First-principles data

- amorphous InGaZnO_x (In/Ga/Zn molar ratio 4/2/3), O atom (neighbours Ga at 1.90 Å (which has 4 O), Ga at 1.99 Å (4 O), In at 2.19 Å (5 O), In at 2.54 Å (5 O); 2.11 Å from the defect) at an O vacancy (charge +2; the missing O was bonded to 3 In; nearest metals In at 2.3 Å, In at 2.4 Å, In at 2.7 Å, Ga at 3.0 Å and Zn at 3.1 Å), 1 eV smearing, energy calibration from the experimental ZnO peak position: r2SCAN with a full core hole (remark: not checked against measurements; a learned potential made the glass; includes a lasting rearrangement of the glass) O K-edge absorption cross section at the 1st of 4 peaks 0.82 Mb, O K-edge absorption cross section at the 2nd of 4 peaks 0.84 Mb, O K-edge XAS peak height (absolute cross section, 3rd of 4 peaks) 0.99 Mb, O K-edge XAS peak cross-section (peak 4 of 4) 0.41 Mb